Calculated properties

We ran HISS on Hf2CrN3 (P-3m1) and found that its highest spin moment of any atom is 2.427 μ_B.
We ran DSH on lithium iron aluminum oxide (LiFeAl₂O₆) (C2/m) (remark: not the ground state) and found that its highest spin moment of any atom is 3.674 μ_B.